Simulation summary

Calculations on copper interstitial near the heterointerface of an amorphous HfO2 film on amorphous In3GaZn2O8 (0.5 Å deep in a-In3GaZn2O8 from interface 2, coordination 4 O + 1 Zn (q = +3), 2 O + 1 Zn (q = +1)) with TASK (remark: one site in one model; includes a wider rearrangement of the stack; not converged with the cell's size) yield an effective Hubbard correlation energy U of the defect at charge +2 of 1.25 eV. Calculations on a substitutional boron impurity at the gallium site paired with a lithium interstitial defect in alpha-GaN (charge +1, atom: B with 4 N at 1.58 to 1.78 Å and 1 Li at 2.11 Å, part of the defect) with DFT-r2SCAN yield a ground-state Bader charge of B of 2.13 e. With DFT-HSE06, we obtain for a substitutional copper impurity at the germanium site in rutile GeO2 (P42/mnm) (net spin moment: 3 μB for charge 0, 2 μB for charge -1) (remark: from an extrapolated curve; such barriers missed their lab check, and real ones can be far lower) a Marcus barrier for conduction-band electron capture by the 0 charge state of 1.39 eV, a classical hole-capture energy barrier from the crossing of the configuration-coordinate curves, initial charge -1 of 0.10 eV and a hole capture barrier from Marcus theory (initial charge state -1) of 0.11 eV. Calculations on the aqueous cleavage of the Ge-N bond of GeF3-NH2 (a cluster model of the oxidised surface of a nitride of Ge) by OH⁻ (3 further explicit waters, etchant at 1 mol/L, associative path) with PBE0-D3(BJ)/SMD//B3LYP-D4 (remark: this method missed its lab check) yield a relative Gibbs energy of TS4 (Ge-N bond breaking, 25 °C, separated reactants set to zero) of -77.5 kJ mol⁻¹ and a ΔG of the product complex vs. separated reactants (25 °C) of -107.9 kJ mol⁻¹. With optB88-vdW//rev-vdW-DF2, we obtain for Al(CH3)2Cl* → Al(CH3)Cl* + CH3* on Cl-precovered, Al-terminated Al3Ta(110) (8.6 Cl/nm²) (slab area 1.4 × 10⁻¹⁴ cm² per cell) (remark: the same calculation in rev-vdW-DF2 missed its lab check on clean surfaces' barriers; the surface itself rearranges; an adsorbed state may be short-lived; the layer has a lower arrangement that the search missed; may include a further rebuilding of the surface; no saddle, and the path may rise further; the reactant is unbound in this method, so this means little) an energy of the highest point on the proposed path relative to the adsorbed reactant of 0.08 eV. With BEEF-vdW on rescaled rev-vdW-DF2 geometries, we obtain for Pd substituting for one Si atom at a depth of 2.3 Å in Mo/Si-terminated tetragonal MoSi2(110) (remark: the same calculation in rev-vdW-DF2 missed its lab check on pure metals) a formation energy of substitutional Pd on the Si site (referenced to the elemental solids) of 2.23 eV and a segregation energy relative to the equivalent site 4.5 Å below the surface (negative if this site is favored) of -0.20 eV. With harmonic transition-state theory on RPBE//rev-vdW-DF2, we obtain for the splitting of adsorbed CNH into adsorbed CN and one hydrogen adatom on the silicon-terminated (210) face of HfSi (axis lengths b < c < a) a log10 of the forward rate constant in s⁻¹ at 200 °C of 6.4, a log10 of the forward rate constant in s⁻¹ at 300 °C of 7.7, a log10 of the forward rate constant in s⁻¹ at 400 °C of 8.6 and a log10(k_rev/s⁻¹) at 300 °C, per site at unit coverages of 6.8. Calculations on the band of the antisymmetric C-H stretch of CH3 bonded to three Ru (2 modes per cell) at the reacting site after the step NMe2* → NMe* + CH3* (earlier: NMe2 is adsorbed alone) on clean Ru(0001) (computational cell 1.0 nm² in area) with DFT-PBEsol (remark: the product may have lower forms) yield a bond length averaged over the stretching bonds of 1.133 Å. Calculations on diffusion of the interstitial N along the coincidence interface of NiAl(110) with Si-terminated 3C-SiC(111) (matched at 10:14 surface cells, rotated by 10.9°, SiC strained by 1.4% and -0.6%) with DFT-PBEsol (remark: the same calculation in r2SCAN missed its lab check; an idealized interface) yield an E_seg relative to the same defect in bulk NiAl (negative = bound) of -2.53 eV. With HISS, we obtain for interstitial H in amorphous In-Zn-O with an In/Zn atomic ratio of 5/1 (174-atom supercell, sample 7, E_F at the CBM, referenced to ½H2) (remark: a learned potential made the glass; not checked against measurements) a defect formation energy at the lowest-energy site (q = -1, OH beside two trapped electrons) of 0.39 eV. Calculations on the Si(OSiH3)(OH)2-OH + HF2⁻ + NH4⁺ reaction (aqueous, Si-O cleavage, SiO2 cluster model) (microsolvated by 3 additional H2O, c(preassociated etchant) = 1 mol/L, associative path) with ωB97M-V/SMD//B3LYP-D4 (remark: this method missed its lab check) yield a Gibbs energy of activation at 25 °C taken as the largest increase from the reactants or any preceding minimum of 46.2 kJ mol⁻¹ and a common logarithm of the transition-state theory (TST) rate per bond per second with 1 molar pre-associated etchant at 25 °C of 4.7. Calculations on Mo(CH2CHCH2)Cp(CO)2 adsorbed on Mo(110) precovered with 9.1 CO per nm² (slab area 1.75 × 10⁻¹⁴ cm² per cell) with rev-vdW-DF2 (remark: this method missed its lab check on clean surfaces; it may split as it lands) yield an adsorption energy relative to that on the clean surface (positive = destabilized) of 2.19 eV. With ωB97M-V//r2SCAN+rVV10, we obtain for the ligand transfer F* + AlCl(CH3)2 → CH3* + AlFCl(CH3), which hands CH3 to a top Al atom (originally bonded to 2 O and 2 F; already with 2 CH3 in place of as many F) on fluorinated α-Al2O3(0001) with 10.2×10¹⁴ F/cm² (periodic surface cell, 1.37 nm² in area) (remark: r2SCAN+rVV10 missed its lab check on barriers; a lower path may exist; the barrier may be largely the molecule's release from another site; the starting surface has a lower form) a reaction barrier with respect to the adsorbed reactant of 2.68 eV, a transition state energy with respect to the separated reactants of 1.12 eV and a reverse activation barrier relative to the adsorbed products of 0.45 eV. With scalar-relativistic Hartree-Fock, we obtain for an isolated Re⁰–Ir⁰ atom pair (lowest-lying state found, measured from the free-atom dissociation limit) (remark: not checked against measurements; lacks spin-orbit coupling, which matters here) an interaction potential at an internuclear distance of 1.8 Å of 7.084 eV and an interaction potential at an internuclear distance of 2 Å of 3.174 eV. Calculations on gaseous Fe(CO)5 (name: pentacarbonyliron) with B2GP-PLYP-D3(BJ)//ωB97X-D3(BJ) (remark: not checked against measurements; the double hybrid and the other functionals disagree; spin-contaminated) yield an adiabatic EA with the anion optimized to a complex of weakly interacting fragments of -1.18 eV. Calculations on a substitutional iridium impurity at the hafnium site in HfO2 (P42/nmc) with DFT-HSE06 (remark: this charge state isn't settled) yield a d_min(Ir–O), q = +1 of 1.86 Å, an off-center displacement of Ir (charge state +1) of 0.37 Å, a d_min(Ir–O), q = 0 of 1.94 Å, an off-center displacement of Ir (charge state 0) of 0.34 Å, a d_min(Ir–O), q = -1 of 2.03 Å and an off-center displacement of Ir (charge state -1) of 0.39 Å. With binary-encounter-Bethe (BEB) theory on Hartree-Fock orbitals with an ωB97M-V threshold, we obtain for gaseous NHiPr (name: isopropylaminyl radical) (remark: not checked against measurements; its ionization threshold is unsure) a 12 eV total electron ionisation (EI) cross-section of 0.153 Å². With DFT-r2SCAN, we obtain for a free-standing 1.12 nm thick (101) film of CuAl2 (I4/mcm) (18 atomic layers, both faces Al-terminated and cut 0.34 Å above the next Cu layer, with 4.3 N atoms/nm² adsorbed in an ordered layer on the top face, 300 K, current along [1-1-1]) (remark: not checked against measurements; partly reconstructed from the ideal cut; for the clean film: partly reconstructed from the ideal cut) a G_bal/G_bal,clean along the same crystal direction of 0.781. Calculations on a lone zinc adatom on monolayer WS2 with HSE06+D3(BJ)//r2SCAN+rVV10 (remark: the same calculation in r2SCAN+rVV10 missed its lab check on metal adatoms) yield an atomic adsorption energy with respect to the isolated atom (negative means binding) of -0.404 eV. Calculations on a Zn atom (bonded to 4 O; 2.99 Å from the defect) at an O vacancy holding one H (charge +1; as H on metal; the missing O was bonded to 2 Ga and 1 Zn; nearest metals Ga at 1.7 Å, Zn at 2.0 Å, Ga at 2.9 Å, Zn at 3.1 Å and Ga at 3.4 Å) in amorphous Ga-Zn oxide (Ga:Zn = 1:5) with HSE06 on r2SCAN geometries (remark: such values missed their lab check; a learned potential made the glass) yield an electric quadrupole interaction constant C_Q(⁶⁷Zn) of 47.4 MHz. With a mean-field microkinetic model on r2SCAN+rVV10//rev-vdW-DF2 (worse than guessing on published processes), we obtain for thermal atomic layer deposition of Cu on Cu(111) using [Cu(Me-amd)]2 followed by O2 (doses: 10 Pa for 2 s then 100 Pa for 10 s, with 5 s purges, Me-amd: N,N'-dimethylacetamidinate) (remark: this model missed its lab check; the growth of metal is probably false, as such processes give oxides; the precursor already loosens a ligand as it lands; the model has no sink for the precursor's carbon, so any that stays limits growth; saturation is unsure, as dense layers rebuild the surface; no growth of Cu, with solid CuO favoured; that may be false, as this functional puts deposition too far uphill) a net number of Cu atoms deposited per unit area per cycle at 100 °C of 0.00 atoms/nm². Calculations on the aqueous cleavage of the Si-O bond of Si(OH)2F-OSi(OH)3 (a cluster model of SiO2) by H3PO4 (6 further explicit waters, etchant at 1 mol/L, associative path) with ωB97M-V/C-PCM//B3LYP-D4 (remark: this method missed its lab check; the change with temperature is unreliable) yield a log10 of the Eyring rate constant per bond (s⁻¹) at 80 °C and 1 M etchant of 0.5 and a log10 of the Eyring rate constant per bond (s⁻¹) at 160 °C and 1 M etchant of 0.3. Calculations on the band of the bend of OH bonded to Ga and Si (one mode per cell) at the reacting site after the step Ga-O-H* + HfCl4 → Ga-O-HfCl3* + HCl (earlier: GaMe3 binds at O-H and loses Me as CH4, then H2O replaces the grafted group's Me with OH, releasing CH4 (twice)) on hydroxylated (101) face of α-cristobalite SiO2 with 4.9 OH nm⁻² present as single silanols (computational cell 1.6 nm² in area) with rev-vdW-DF2 (remark: such values missed their lab check in r2SCAN+rVV10; the product may have lower forms) yield a vibrational frequency in the harmonic approximation of 1002 cm^-1. Calculations on SiH3N(CH3)2 on Si-terminated NbSi2(10-12) with 16.9 Nb atoms per nm² preadsorbed (slab area 1.53 × 10⁻¹⁴ cm² per cell) with rev-vdW-DF2 (remark: the surface itself rearranges; the layer rearranges into a lower form than its reference; an adsorbed state may be short-lived; it may split as it lands; the layer is metastable) yield a d_min(N–Nb), adsorbate N to surface Nb of 2.28 Å, a d_min(Si–Nb), adsorbate Si to surface Nb of 2.61 Å, a d_min(H–Nb), adsorbate H to surface Nb of 1.92 Å, an intramolecular C–N bond length of the adsorbed species of 1.48 Å, an intramolecular N–Si bond length of the adsorbed species of 1.86 Å and a maximum Si-H bond length within the adsorbate of 1.70 Å. Calculations on the gas-phase reaction Pt(acac)2 + SiH2Cl2 → PtH(acac) + SiHCl2OC(CH3)(CHC(CH3)(O)) (acac: acetylacetonate) with ωB97X-D3(BJ) yield a Pt–O bond distance (reacting bond, first reactant) of 1.99 Å, a BO_Mayer(Pt–O) of the reacting bond in reactant 1 of 1.21, a Hirshfeld stockholder charge of the first reactant's platinum atom of 0.34 e, a length of the silicon–hydrogen bond that reacts in the second reactant of 1.47 Å, a BO_Mayer(Si–H) of the reacting bond in reactant 2 of 0.94 and a Hirshfeld (stockholder) charge of silicon in the second reactant of 0.35 e. Calculations on BAs (F-43m) with a substitutional carbon concentration of 1.1×10²¹ cm⁻³ (3.12% of the arsenic sublattice) (periodic charge-neutral doping, pristine r2SCAN lattice constants, SOC not included) with HSE06 on r2SCAN geometries (remark: not checked against measurements) yield an impurity scattering potential for holes (rms matrix element times cell volume) at q = 0.66 Å⁻¹ and 0.48 eV from the valence band edge of 39 eV Å³. With DD-PBE0 on HSE06 geometries, we obtain for a substitutional zinc impurity at the gallium site paired with a vacant arsenic site in zinc-blende GaAs (charge +1, spin 1/2, about Cs symmetry, nucleus: Ga with 4 As at 2.45 to 2.47 Å, 4.04 Å from the atom with the most spin) (remark: this charge is never the stable one; the isotropic part lacks core polarization) a gallium-69 contact hyperfine constant of 57.5 MHz and an axial hyperfine coupling constant b of ⁶⁹Ga (with A∥ = a + 2b) of 4.34 MHz. With optB88-vdW//rev-vdW-DF2, we obtain for the reaction Ti(CH3CH(CH3)O)4(g) + 5 AlH(CH3)2(g) → TiAl(s) + 4 Al(CH3CH(CH3)O)(CH3)2(g) + 3/2 H2(g) + 2 CH4(g) (remark: this method missed its lab check, putting depositions too far uphill) a ZPE-uncorrected reaction energy (electronic energies only) of -3.30 eV, a thermodynamic driving force as ΔG of reaction at 200 °C, each gas at 1 bar of -3.45 eV, a thermodynamic driving force as ΔG of reaction at 300 °C, each gas at 1 bar of -3.54 eV and a thermodynamic driving force as ΔG of reaction at 400 °C, each gas at 1 bar of -3.62 eV. Calculations on an O atom (bonded to 3 Ga; to 2 Ga and 1 Zn without the defect; 1.87 Å from the defect) at an O vacancy (charge +2; the missing O was bonded to 2 Ga and 1 Zn; nearest metals Ga at 2.0 Å, Ga at 2.3 Å, Zn at 2.5 Å, Ga at 3.1 Å and Ga at 3.4 Å) in gallium zinc oxide (amorphous, 2 Ga per 1 Zn) with HSE06 on r2SCAN geometries (remark: such values missed their lab check; a learned potential made the glass; includes a lasting rearrangement of the glass) yield a ¹⁷O quadrupole coupling C_Q (eQV_zz/h) of 6.08 MHz. With r2SCAN+rVV10, we obtain for initially bare ZrN(100), after replacing 4.8 N per nm² by 2 O each (0.84 nm² cell) (remark: a rebuilt layer, which a real surface needn't reach; from a provisional projection) a baseline mean ICOHP per surviving Zr–N back bond, prior to modification, surface Zr that goes on to bond 1 added O of -3.27 eV and an avg. ICOHP (Zr–N back bonds, intact), after modification, surface Zr bound to 1 added O of -3.45 eV. With r2SCAN molecular dynamics, we obtain for the recoil ejection of AlBr from the surface of initially bare Al(110), then modified (added Br: 4.4 per nm²) (kick along the outward normal to the group AlBr as a whole, which has 7 Al-Al bonds to the surface and whose Al lies 2.31 Å below the highest atom, 0.90 nm² cell at 0 K, one trajectory after a recoil of 3.15 eV) a vertical displacement of AlBr at 280.33 fs of 3.51 Å and a vertical displacement of AlBr at 381.62 fs of 4.02 Å. Calculations on a Si atom (bonded to 3 Si at 2.36 to 2.60 Å and 1 Ge at 2.41 Å; 2.1 Å from the defect's centre; 0.5 Å into the Si from the interface) at a Ge vacancy (charge -2; 0.7 Å into the Si0.5Ge0.5 from the interface) in a stack of fully strained Si0.5Ge0.5 epilayer on (001)-oriented silicon with PBEsol ΔSCF on HSE06 geometries (remark: atoms' shifts narrowly missed their lab check; one small model of the interface; the frozen core made Si's shifts 12% too large in test molecules; includes this model's interface dipole) yield a Si 2p core-level shift relative to the mean binding energy inside defect-free Si0.5Ge0.5 of -0.59 eV, a ΔE_init(Si 2p) relative to the mean binding energy inside defect-free Si0.5Ge0.5 of -0.44 eV and a total Si 2p BE shift minus its initial-state part (ref. mean line inside defect-free Si0.5Ge0.5) of -0.15 eV.